Calculated properties

According to the study of doping limits (r2SCAN, against HSE06's band edges), monoclinic Cu<sub>2</sub>GeS<sub>3</sub> (Cc) has an n-type Fermi-level limit below E<sub>C</sub> of 0.33 eV, a p-type dopability limit above the valence band edge of -0.33 eV and a min(n-type doping limit below CBM, p-type doping limit above VBM) of -0.33 eV. At the the study of doping limits (r2SCAN, against HSE06's band edges) level, MgHgO2 (R-3m) shows an n-type Fermi-level limit below E<sub>C</sub> of -0.50 eV and a p-type dopability limit above the valence band edge of -0.07 eV. At the the study of doping limits (r2SCAN+rVV10, against HSE06's band edges) level, monoclinic Sn<sub>4</sub>TeS<sub>3</sub> (Pm) shows an n-type Fermi-level limit below E<sub>C</sub> of 0.361 eV. At the the study of doping limits (r2SCAN+rVV10, against HSE06's band edges) level, tetragonal AuInSe<sub>2</sub> (I-42m) shows an n-type Fermi-level limit below E<sub>C</sub> of 0.66 eV. According to the study of doping limits (r2SCAN+rVV10, against HSE06's band edges), orthorhombic CdAsP (I2<sub>1</sub>2<sub>1</sub>2<sub>1</sub>) has an n-type Fermi-level limit below E<sub>C</sub> of -0.39 eV, a p-type dopability limit above the valence band edge of 0.05 eV and a min(n-type doping limit below CBM, p-type doping limit above VBM) of -0.39 eV. At the the study of doping limits (r2SCAN, against HSE06's band edges) level, Mg4ZnSe5 (R3m) shows an n-type Fermi-level limit below E<sub>C</sub> of -0.214 eV. At the the study of doping limits (r2SCAN+rVV10, against HSE06's band edges) level, monoclinic Ag2HgSnTe2S2 (C2) shows an n-type Fermi-level limit below E<sub>C</sub> of -0.08 eV and a p-type dopability limit above the valence band edge of 0.20 eV. According to the study of doping limits (r2SCAN+rVV10, against HSE06's band edges), chalcostibite CuSbS<sub>2</sub> (Pnma) has an n-type Fermi-level limit below E<sub>C</sub> of 0.63 eV and a p-type dopability limit above the valence band edge of -0.25 eV. According to the study of doping limits (r2SCAN, against HSE06's band edges), orthorhombic Zn<sub>2</sub>SnGeN<sub>4</sub> (Pmn2<sub>1</sub>) has an n-type Fermi-level limit below E<sub>C</sub> of -0.32 eV, a p-type dopability limit above the valence band edge of 0.74 eV and a larger of the doping-limit offsets E<sub>C</sub> − E<sub>lim</sub>(n) and E<sub>lim</sub>(p) − E<sub>V</sub> of 0.74 eV. At the the study of doping limits (r2SCAN, against HSE06's band edges) level, Mg2Te3O8 (C2/c) shows an n-type Fermi-level limit below E<sub>C</sub> of 1.28 eV and a p-type dopability limit above the valence band edge of 1.07 eV. At the the study of doping limits (r2SCAN, against HSE06's band edges) level, monoclinic Cu<sub>2</sub>CdGeTe<sub>2</sub>S<sub>2</sub> (C2) shows an n-type Fermi-level limit below E<sub>C</sub> of 0.408 eV and a p-type dopability limit above the valence band edge of 0.00 eV. At the the study of doping limits (r2SCAN+rVV10, against HSE06's band edges) level, trigonal Ca<sub>2</sub>Ga<sub>2</sub>O<sub>2</sub>Se<sub>3</sub> (P-3m1) shows an n-type Fermi-level limit below E<sub>C</sub> of -0.10 eV and a p-type dopability limit above the valence band edge of -0.62 eV.